Calculated properties

When orthorhombic B₃N₄Sb (space group #44) (at 3 GPa) is calculated with DFT (LDA), the electronic density of states near the Fermi level (within about 0.2 eV) is 0.207 states/eV per atom.

We ran PBE0@PBE on perovskite strontium stannate (space group #62) and found that its calculated bandgap is 3.75 eV. Experimentally, SrSnO3 (Pnma) has an optical gap of 3.88 eV (orthorhombic, powder, UV-Vis reflectance).

We ran DFT-PBEsol on hexagonal SnGe (tin germanide) (space group #186) (remark: doubtful: it includes the strain energy of another functional's geometry) and found that its enthalpy of formation is 0.05 eV per atom.

When hexagonal Mn-Sn-Bi compound Mn₆SnBi (space group #187) is calculated with DFT-PBEsol, the electronic density of states near the Fermi level (within about 0.2 eV) is 0.879 states/eV per atom, the degree of spin polarisation around EF is 7.08 % and the maximum atom-resolved spin moment is 1.788 μ_B.

We ran DFT-PBEsol on monoclinic CGeSi₂ (space group #8) (-2.4% uniaxial strain along [100]) and found that its longest Ge–neighbour distance in the first coordination sphere is 2.384 Å and its mean transverse strain ε_trans is 0.661 %.

When orthorhombic Al₄PSb₃ (space group #25) (+2% biaxial strain in the (001) plane) is calculated with PBE0, the calculated bandgap is 1.97 eV.

When orthorhombic Ge₂Si₄W₃ (space group #42) (+0.8% biaxial strain in the (010) plane) is calculated with DFT-r2SCAN (remark: doubtful), the electronic density of states near the Fermi level (within about 0.2 eV) is 0.095 states/eV per atom.

When hexagonal Ni-In compound NiIn₃ (space group #194) is calculated with PET-OMat-S (machine-learned potential) (remark: doubtful: it relaxed to a cell whose proportions differ from the given one's by over 8%), the enthalpy of formation is 0.10 eV per atom.